Simulation summary

crystal & symmetry & system & theory & phonon-limited resistivity at 300 K [μΩ cm] & experiment \\
\hline
Nb3B2 (niobium boride) & P4/mbm & constrained to the V3B2 lattice & r2SCAN & 5.3 & - \\
V3N2 & R-3c & - & r2SCAN & 55.5 & - \\
Ti3AuN2 (titanium gold nitride) & P6_3/mmc & - & PBEsol & 39.3 & - \\
rock-salt TiN & Fm-3m & +0.5% biaxial strain in the (001) plane & r2SCAN & 17.4 & unstrained TiN (NaCl type, Fm-3m): resistivity = 22 μΩ cm \\
Ti2WAl3 & R-3m & - & PBEsol & 49.9 & - \\
MoTaNbAl9 & Fmm2 & - & PBEsol & 79.1 & - \\
Hf6N2O & P-31m & constrained to the Ti6N2O lattice & r2SCAN & 39.5 & - \\
Rh5CuAl4 & P4/mmm & - & r2SCAN & 8.3 & - \\